Computed values

Formula & Symmetry & Theory & Result & experimental value \\
\hline
rhombohedral ZrScN & R3m & r2SCAN & mass per unit volume 5.16 g/cm^3; energy relative to the most stable decomposition products 95 meV per atom; crystal binding energy relative to isolated atoms 6.20 eV atom⁻¹; electronic density of states at the Fermi level N(EF) 0.44 per eV per atom & - \\
ErSc3O6 & Cc & PBEsol & mass per unit volume 5.37 g/cm^3 & - \\
BaC2 & R-3m & r2SCAN+rVV10 & mass per unit volume 3.80 g/cm^3; crystal binding energy relative to isolated atoms 5.95 eV atom⁻¹ & BaC2 (I4/mmm): density 3.9 g/cm³ (X-ray density) \\
tetragonal VPbO4 & I4_1/amd & r2SCAN & mass per unit volume 6.38 g/cm^3; energy relative to the most stable decomposition products 143 meV per atom; crystal binding energy relative to isolated atoms 5.01 eV atom⁻¹; electronic density of states at the Fermi level N(EF) 0.37 per eV per atom & - \\
triclinic Si2B2O7 & P1 & r2SCAN+rVV10 & mass per unit volume 2.34 g/cm^3; energy relative to the most stable decomposition products 51 meV per atom; crystal binding energy relative to isolated atoms 6.62 eV atom⁻¹ & - \\
tetragonal Sn2GaZnBa & I-4m2 & r2SCAN & mass per unit volume 6.29 g/cm^3; crystal binding energy relative to isolated atoms 3.00 eV atom⁻¹; electronic density of states at the Fermi level N(EF) 0.179 per eV per atom & - \\
cubic BeLiGe & F-43m & r2SCAN & mass per unit volume 3.55 g/cm^3; energy relative to the most stable decomposition products 169 meV per atom; crystal binding energy relative to isolated atoms 3.12 eV atom⁻¹; electronic density of states at the Fermi level N(EF) 0.32 per eV per atom & - \\
KAg2PS4 & I-42m & r2SCAN & mass per unit volume 3.79 g/cm^3; energy relative to the most stable decomposition products -19 meV per atom; crystal binding energy relative to isolated atoms 3.32 eV atom⁻¹ & - \\
orthorhombic Sn4In & Cmmm & PBEsol & mass per unit volume 7.36 g/cm^3; electronic density of states at the Fermi level N(EF) 0.49 per eV per atom & - \\
orthorhombic Cu4PdLi & Pmma & r2SCAN & mass per unit volume 8.40 g/cm^3; energy relative to the most stable decomposition products 15 meV per atom; crystal binding energy relative to isolated atoms 3.67 eV atom⁻¹; electronic density of states at the Fermi level N(EF) 0.28 per eV per atom & - \\
Sc2WC2N & P63/mmc & r2SCAN & mass per unit volume 7.74 g/cm^3; crystal binding energy relative to isolated atoms 7.03 eV atom⁻¹; electronic density of states at the Fermi level N(EF) 0.54 per eV per atom & - \\
tetragonal Mo2LaSi2B & P4/mmm & r2SCAN & mass per unit volume 6.47 g/cm^3; energy relative to the most stable decomposition products 68 meV per atom; crystal binding energy relative to isolated atoms 5.64 eV atom⁻¹; electronic density of states at the Fermi level N(EF) 0.44 per eV per atom & - \\
Ga2Te3 & Cc & r2SCAN & mass per unit volume 5.40 g/cm^3; energy relative to the most stable decomposition products -3 meV per atom; crystal binding energy relative to isolated atoms 2.90 eV atom⁻¹ & Ga2Te3 (F-43m): cohesive energy 3.04 eV per atom (heats of formation); Ga2Te3 (α, F-43m): density 5.57 g/cm³ (300 K) \\
Mo3SiP2 & P-62m & r2SCAN & mass per unit volume 7.17 g/cm^3; energy relative to the most stable decomposition products 42 meV per atom; crystal binding energy relative to isolated atoms 5.30 eV atom⁻¹; electronic density of states at the Fermi level N(EF) 0.48 per eV per atom & - \\
ZrIrSb & F-43m & r2SCAN+rVV10 & mass per unit volume 10.71 g/cm^3; energy relative to the most stable decomposition products -327 meV per atom; crystal binding energy relative to isolated atoms 6.55 eV atom⁻¹ & - \\
La3PbH & Pm-3m & r2SCAN & mass per unit volume 7.71 g/cm^3; crystal binding energy relative to isolated atoms 3.94 eV atom⁻¹; electronic density of states at the Fermi level N(EF) 1.027 per eV per atom & - \\
hexagonal PdMgP & P-62m & r2SCAN & mass per unit volume 5.74 g/cm^3; energy relative to the most stable decomposition products 44 meV per atom; crystal binding energy relative to isolated atoms 3.73 eV atom⁻¹; electronic density of states at the Fermi level N(EF) 0.54 per eV per atom & - \\
LiPdBeAl & F-43m & PBE & mass per unit volume 4.90 g/cm^3; energy relative to the most stable decomposition products 83 meV per atom; crystal binding energy relative to isolated atoms 3.56 eV atom⁻¹; electronic density of states at the Fermi level N(EF) 0.30 per eV per atom & - \\
TlAlO2 & Fd-3m & r2SCAN & mass per unit volume 6.84 g/cm^3; energy relative to the most stable decomposition products 57 meV per atom; crystal binding energy relative to isolated atoms 5.11 eV atom⁻¹ & - \\
orthorhombic ZnCa2P2 & Cmc2_1 & r2SCAN & mass per unit volume 3.14 g/cm^3; energy relative to the most stable decomposition products -65 meV per atom; crystal binding energy relative to isolated atoms 3.64 eV atom⁻¹ & - \\
HgMo6S8 & R-3 & r2SCAN & mass per unit volume 6.12 g/cm^3; energy relative to the most stable decomposition products 38 meV per atom; crystal binding energy relative to isolated atoms 4.59 eV atom⁻¹; electronic density of states at the Fermi level N(EF) 0.54 per eV per atom & - \\
trigonal CeLi2N2 & P-3m1 & r2SCAN+rVV10 & mass per unit volume 5.06 g/cm^3; energy relative to the most stable decomposition products -143 meV per atom; crystal binding energy relative to isolated atoms 4.59 eV atom⁻¹ & - \\
ThB12 & Fm-3m & r2SCAN & mass per unit volume 5.48 g/cm^3; energy relative to the most stable decomposition products 27 meV per atom; crystal binding energy relative to isolated atoms 6.43 eV atom⁻¹; electronic density of states at the Fermi level N(EF) 0.12 per eV per atom & - \\
trigonal SnIn7Ca & P3m1 & r2SCAN & mass per unit volume 6.62 g/cm^3; crystal binding energy relative to isolated atoms 2.61 eV atom⁻¹; electronic density of states at the Fermi level N(EF) 0.41 per eV per atom & - \\